DFT results

Compound & Case & Theory & Remark & log10 of the equilibrium fractional coverage by the intact molecule at 250 °C, ignoring reactions \\
\hline
amorphous SiO2 surface with an OH density of 4.1 nm⁻² & tetrakis(tert-butoxo)hafnium adsorbed on a full inhibitor layer of acetic acid (bound by AcOH + OH* → C2H3O2* + H2O; 3.4 per nm²), 1.45 nm² cell, gas at 10 Pa & transition-state theory on ωB97M-V//r2SCAN+rVV10 & not checked against measurements; one patch of a glass that a learned potential made; the slab has a lower form; with estimated vibrations & -6.3 \\